Crystal  Space group  Case  Theory  Remark  Magnetization M [μB per atom]
Ag2Pt4MoTi  P-4m2  -  r2SCAN  -  0.50
NiTi4InSe8  F-43m  cell parameters taken from InCr4NiSe8  r2SCAN  doubtful  0.20
TiMnFe2Ir2Al2  P-4m2  P-4m2 order with 100% unlike pairs  rMS-RPBEl  -  0.38
V2Mo2STe7  P3m1  uniaxial [0001] strain of +1%  rev-vdW-DF2  -  0.13